Simulation summary

tetragonal ordered Nb$_3$Al$_{0.5}$Ga$_{0.5}$ [P$\bar{4}$m2]; SevenNet-0 (machine-learned potential); C44 41.25 GPa; Poisson's ratio (Hill) 0.370; polycrystalline P-wave velocity 5.420 km/s; transverse acoustic velocity v$_T$ in polycrystalline form 2.465 km/s; elastic Debye temperature θ$_D$ 318.0 K
Mo2Ag2CoAl3 [P4mm]; HSE06 hybrid DFT (remark: doubtful; without LO-TO splitting); ω$_{max}$(Γ) 371 1/cm